monoclinic (P21/c) ZrO2 with Y on 6.25% of the cation sites and W on 3.12% of the cation sites, stress-free, one quasi-random Zr29Y2WO64 cell
functional: DFT-LDA
remark: not checked against measurements
energy relative to the polar Pca21 phase: -32.2 meV per formula unit

cubic copper in Fm-3m, #225, Ta randomly substituted for Cu, N$_{defects}$/N$_{sites}$ = 12.0/100
functional: GGA-PBEsol
density: 10.6 g/cm³
volume change from the perfect crystal with as many sites (uncertain by 0.5 points or more): 8.2 %

otherwise H-covered 4H-SiC(11-20), reaction SiH2Cl* + H* → SiH2* + HCl(g) (elimination from an adsorbed fragment; the group's Cl leaves with the other site's H) at two bonded surface atoms (Si-SiH2Cl and C-H), 1.07 nm² cell
functional: HSE06-D3(BJ)//r2SCAN+rVV10 with a CCSD(T) cluster correction
remark: not checked against measurements; the reference surface relaxed to a lower form
reaction energy (to the separated products): 3.07 eV
reaction energy (to the adsorbed products, before desorption): 2.87 eV
desorption energy of the gaseous product: 0.20 eV

bare TiN(100), ordered monolayer of the thiol C11H25NS (R-SH → RS* + ½ H2, R = 11-aminoundecyl), 3.74 molecules per nm², 1 per cell
functional: rev-vdW-DF2
remark: not checked against measurements
reaction energy per molecule (from the uncoated surface and the gas, negative if favourable): -2.06 eV
reaction energy per area (from the uncoated surface and the gas, negative if favourable): -7.7 eV/nm²
work function of the uncoated surface: 3.20 eV

wurtzite gallium mononitride in P6$_3$mc, #186, aluminum-zinc pair (AlGa–ZnGa), spin state with total moment 1 μB for defect charge 0 and 0 μB for defect charge -1
functional: r2SCAN meta-GGA
remark: depends on the cell's size
mass-weighted displacement ΔQ between the charge states (0/-1): 0.42 amu^½ Å
largest displacement of an atom between the charge states (0/-1): 0.02 Å

amorphous In-Zn mixed oxide with a molar In-to-Zn ratio of 1:5, Zn atom (bonded to 4 O; 3.58 Å from the defect) at an O vacancy holding one H (charge -1; as H on metal; the missing O was bonded to 1 In and 3 Zn; nearest metals Zn at 1.6 Å, Zn at 1.9 Å, In at 2.1 Å, Zn at 2.5 Å and Zn at 3.1 Å)
functional: LAK on r2SCAN geometries
remark: such values missed their lab check; a learned potential made the glass; it may ionize in a larger cell; metals trap two of the electrons, and in HSE06 such forms are almost never as stable as charge +1
quadrupole coupling C_Q of ⁶⁷Zn: -16.7 MHz

the reaction Rh(acac)(cod)* → Rh(cyclo[CCH2CH2CHCHCH2CH2CH])(acac)* + H* on Rh(211) precovered with 11.2 B per nm², 1.78 nm² cell, acac: acetylacetonate, cod: 1,5-cyclooctadiene
functional: optB88-vdW//rev-vdW-DF2
remark: the same calculation in rev-vdW-DF2 missed its lab check on clean surfaces' barriers; the clean surface was searched harder than the layer; it binds differently on the clean surface
energy of the transition state less that on the clean surface, both relative to the gas: 0.83 eV

perfect crystal of fluorite CoSi2, minimal cell that admits no slip, under tension along the (111) plane normal at 0 K, no transverse strain or shear, positive stress means tension
functional: r2SCAN meta-GGA
normal stress (at 36% strain): 39.6 GPa
normal stress (at 39% strain): 39.7 GPa
normal stress (at 39.75% strain): 39.7 GPa
normal stress (at 40.5% strain): 39.5 GPa
normal stress (at 42% strain): 39.3 GPa
normal stress (at 45% strain): 38.7 GPa

amorphous Ga-Zn oxide (Ga:Zn = 5:1), O atom (bonded to 2 Ga and 1 Zn; 3.33 Å from the defect) at an O vacancy holding one H (charge -1; as H on metal; the missing O was bonded to 3 Ga; nearest metals Ga at 1.9 Å, Ga at 2.0 Å, Ga at 2.5 Å, Ga at 2.9 Å and Zn at 3.0 Å)
functional: r2SCAN meta-GGA
remark: such values missed their lab check; a learned potential made the glass; metals trap two of the electrons; includes a lasting rearrangement of the glass
quadrupole coupling C_Q of ¹⁷O: 5.64 MHz
field-gradient asymmetry η: 0.24

second saddle point along the path for aqueous-phase Si–N cleavage by HF$_2$⁻ in a Si(NH$_2$)$_2$(OH)–NHSiH$_3$ cluster representing silicon nitride, 6 further explicit waters, etchant at 1 mol/L, associative path; at this point: 3 H transfers
functional: ωB97M-V/SMD//B3LYP-D4
Si-N Wiberg bond order (bond to the leaving group): 0.58
intrinsic atomic orbital charge on the central Si: 1.81 e
intrinsic atomic orbital charge on the leaving N: -1.07 e

gaseous AlHBr, name: bromohydridoaluminium
functional: G0W0@ωB97X-D3(BJ)//ωB97X-D3(BJ)
remark: not checked against measurements
binding energy of occupied level 1 (counted from the highest, with levels of like energy grouped): 8.5 eV
binding energy of occupied level 2 (counted from the highest, with levels of like energy grouped): 11.1 eV
binding energy of occupied level 3 (counted from the highest, with levels of like energy grouped): 11.2 eV
binding energy of occupied level 4 (counted from the highest, with levels of like energy grouped): 11.8 eV
binding energy of occupied level 5 (counted from the highest, with levels of like energy grouped): 12.3 eV
binding energy of occupied level 6 (counted from the highest, with levels of like energy grouped): 14.0 eV

wurtzite aluminium nitride, oxygen atom occupying a nitrogen lattice site (ON), spin state with total moment 0 μB for defect charge +1 and 1 μB for defect charge 0
functional: DD-r2SCAN
remark: one charge is never the lowest (negative U); from an extrapolated curve; such barriers missed their lab check, and real ones can be far lower
classical capture barrier from the configuration-coordinate curves (electron capture at charge +1): 0.07 eV
Marcus capture barrier (electron capture at charge +1): 0.09 eV

cubic platinum in Fm-3m, #225, unsupported (111) film with a thickness of 0.68 nm, made, 3 layers of atoms, upper face decorated with ordered fluorine adatoms (7.5 nm⁻²), J ∥ [10-1], T = 300 K
functional: RPBE on rescaled PBEsol geometries
remark: not checked against measurements
ballistic conductance per width (Fermi level shifted by -0.2 eV): 13.0 G₀/nm
ballistic conductance per width (Fermi level shifted by -0.1 eV): 13.2 G₀/nm
ballistic conductance per width (Fermi level shifted by +0.1 eV): 12.0 G₀/nm
ballistic conductance per width (Fermi level shifted by +0.2 eV): 11.1 G₀/nm

amorphous In-Ga mixed oxide with a molar In-to-Ga ratio of 1:1, In atom (bonded to 5 O at 2.07 to 2.28 Å), undefected host, quenched structure no. 7
functional: HSE06 on r2SCAN geometries
remark: such values missed their lab check, which had only other elements; a learned potential made the glass
quadrupole coupling C_Q of ¹¹⁵In: 165 MHz

hydroxylated (0001) surface of hexagonal La$_2$O$_3$ with 10.0 OH groups per nm², N atom (in C8H20N2OTa; bonded to 2 C and Ta) of the adsorbed product of the step O-Ta(NtBu)(NEt2)2* + H2O → O-Ta(NtBu)(NEt2)(OH)* + HNEt2 (earlier: Ta(NtBu)(NEt2)3 binds at O-H and loses NEt2 as HNEt2), adsorbate coverage of 0.83 per nm²
functional: HSE06 ΔSCF on r2SCAN+rVV10 geometries
remark: its lab check passed, but had no case like this; one of several forms of this termination; the surface is metastable, as it has a lower form; the product may have lower forms; a little less sure, as it converged slowly
core-level N 1s binding energy (from the vacuum level of the adsorbate-free surface, calibrated to one measured line): 401.42 eV

fluorinated bixbyite In2O3(111), with 3.4 F per nm², ligand transfer F* + AlH(CH3)2 → H* + AlF(CH3)2, which hands H to a top In atom (originally bonded to 3 O and 3 F), 1.78 nm² cell
functional: transition-state theory on r2SCAN+rVV10
remark: this method missed its lab check on barriers; a higher saddle may lie on the way; a lower path may exist; the barrier may be largely the molecule's release from another site; the products lie above the transition state; the reagent may bind far more strongly at the surface's O
log10 of the rate constant of crossing the barrier in s⁻¹ (from the adsorbed state, 150 °C): -1.3
log10 of the rate constant of crossing the barrier in s⁻¹ (from the adsorbed state, 250 °C): 1.6
log10 of the rate constant of crossing the barrier in s⁻¹ (from the adsorbed state, 350 °C): 3.5

HfH(NH$_2$)Cl* dissociation to HfH(NH$_2$)* + Cl* on the HfN(100) surface exposing both Hf and N
functional: RPBE//rev-vdW-DF2
activation barrier from the adsorbed reactant: 0.72 eV

amorphous In-Zn mixed oxide with a molar In-to-Zn ratio of 1:2, O atom (bonded to 1 In and 3 Zn at 1.93 to 2.11 Å), undefected host, quenched structure no. 4
functional: r2SCAN meta-GGA
remark: such values missed their lab check; a learned potential made the glass
quadrupole coupling C_Q of ¹⁷O: 2.82 MHz
field-gradient asymmetry η: 0.87

an N dangling bond (backed by two Si) with added H near the interface of Si3N4 on the polar faces of GaN, 2.5 Å into the amorphous Si3N4 from interface 2, the N face, (000-1), of GaN against Si3N4
functional: r2SCAN meta-GGA
remark: one site in one model; shallow levels aren't counted; a lower structure may be missing; a form with H as a separate proton is probably lower
stable charge across the gap of GaN: 0.00 e

SiO$_2$(101) (α-cristobalite, 4.9 single silanols/nm²), band of the O-H stretch of hydrogen-bonded OH bonded to Si (one mode per cell) at the reacting site before the step O-HfCl3* + N2H4 → O-HfCl2(NHNH2)* + HCl (earlier: HfCl4 binds at O-H and loses Cl as HCl), slab model with a cell area of 1.6 nm²
functional: GGA-PBEsol
remark: not checked against measurements; rough, from few k-points
infrared intensity (per cell, summed over both in-plane directions): 790 km/mol

substitutional Mn on the Sc sublattice at the Σ11 (113)[1-10] symmetric tilt boundary in L12 Al$_3$Sc, 1.81 solute atoms/nm²
functional: GGA-PBEsol
magnetic moment of the Mn solute: 2.83 μB

an intermediate of the gas-phase ligand exchange Pt(CH2CHCH2)2 + BH3 → PtH(CH2CHCH2) + BH2CH2CHCH2, singlet, with both the old and the new bonds
functional: ωB97X-D3(BJ)
B-C distance (bond that the reaction forms): 1.62 Å
B-C Mayer bond order (bond that the reaction forms): 1.02

polar orthorhombic (Pca21) HfO2 with Ca on 6.25% of the cation sites and Ta on 12.5% of the cation sites, stress-free, one quasi-random Hf26Ta4Ca2O64 cell
functional: r2SCAN+rVV10
remark: not checked against measurements; the atoms moved further after the cell was relaxed, which leaves some stress
Hill bulk modulus: 213 GPa
Hill shear modulus: 112 GPa

Ta substituted for Ti at the (131) twin boundary in TiSi$_2$ (C54 structure), 2.74 solute atoms per nm², with a the shortest axis and c the longest
functional: r2SCAN meta-GGA
remark: the solute's site lies off the boundary plane
shortest Ta-Si distance: 2.58 Å
shortest Ta-Ti distance: 3.15 Å
Bader charge of the Ta solute: 0.90 e
expansion normal to the boundary, relative to the clean one: 0.03 Å

clean Ag(100) surface after uptake of 24.1 O atoms/nm², in-plane supercell area: 1.33 nm2
functional: rev-vdW-DF2//r2SCAN+rVV10
remark: a rebuilt layer, which a real surface needn't reach; r2SCAN+rVV10 missed its lab check on level shifts; the slab may be too thin
work function: 5.62 eV
change in work function from the unmodified surface: 1.09 eV

SiCl4 adsorbed on Si-terminated Mo3Si(110) precovered with 3.0 CO per nm², 1.35 nm² cell
functional: RPBE//rev-vdW-DF2
remark: the same calculation in rev-vdW-DF2 missed its lab check on clean surfaces
adsorption energy (negative if bound): 0.33 eV
change in adsorption energy from the clean surface (positive if weaker): 0.03 eV

the reaction Mo(acac)3* → Mo(acac)2* + acac* on Mo(110) precovered with 9.1 O per nm², 1.75 nm² cell, acac: acetylacetonate
functional: optB88-vdW//rev-vdW-DF2
remark: the same calculation in rev-vdW-DF2 missed its lab check on clean surfaces' barriers; a lower path may have been missed
activation barrier from the adsorbed reactant: 0.21 eV
energy of the transition state relative to the gas-phase reactant: -4.36 eV

(V_As + H) near the interface of cation-terminated In$_{0.5}$Ga$_{0.5}$As(001) with overlying Al$_2$O$_3$, 7.9 Å into In$_{0.5}$Ga$_{0.5}$As from interface 1 (cation-terminated top (001) face of In$_{0.5}$Ga$_{0.5}$As, in contact with Al$_2$O$_3$)
functional: TASK
remark: one site in one model; one charge is only metastable; the same calculation in HSE06 missed its lab check
transition level above valence band of In0.5Ga0.5As (+2/0): -0.08 eV
transition level above valence band of In0.5Ga0.5As (+1/0): -0.35 eV

amorphous silicon oxycarbide with 9% C and no H (modelled as Si42C10O64), reaction Si-C + HCl → Si-Cl + H-C of one molecule with one Si-C bond, at one 1.89 Å bond picked as typical, with the attacked Si bonded to 2 O and 2 C, and the leaving C to 4 Si at angles of 84°, 103° and 112° to the bond, with the molecule beside it, before it reacts
functional: r2SCAN+rVV10
remark: the glass is a bond-switching model
distance from the attacked Si to the leaving C: 1.87 Å
distance from the attacked Si to the molecule's Cl: 3.34 Å
distance from the molecule's Cl to the transferred H: 1.31 Å
distance from the leaving C to the transferred H: 5.06 Å

ZnInGaO4 in R3m, Hf on Zn's site, ordered model, charge +2
functional: r2SCAN + T-matrix
remark: not checked against measurements; the defect's scattering is probably a little low; a charged defect's resonance can depend on the cell's size; the real, disordered material conducts heat much less well
lowest resonant phonon-scattering frequency (sharp or broad, from the scattering phase shifts): 4.1 THz

orthorhombic iridium monosilicide in Pnma, #62, unsupported (001) film with a thickness of 1.26 nm, made, 16 atomic layers thick, terminated on each side by Si 0.89 Å above the next Ir plane before relaxation, current in the [100] direction at 300 K
functional: RPBE on rescaled r2SCAN geometries
remark: not checked against measurements
ballistic conductance per width (Fermi level shifted by -0.2 eV): 3.87 G₀/nm
ballistic conductance per width (Fermi level shifted by -0.1 eV): 3.42 G₀/nm
ballistic conductance per width (Fermi level shifted by +0.1 eV): 3.46 G₀/nm
ballistic conductance per width (Fermi level shifted by +0.2 eV): 3.42 G₀/nm

interstitial H near the interface of Si2N2O on Si(001), 0.5 Å into the Si from interface 1, bonded to 1 Si at charge +1, bonded to 1 Si at charge -1, Fermi level at the VBM of Si, against H2 molecules
functional: r2SCAN meta-GGA
remark: one site in one model; includes a wider rearrangement of the stack; not checked against measurements
formation energy (charge +1): 0.25 eV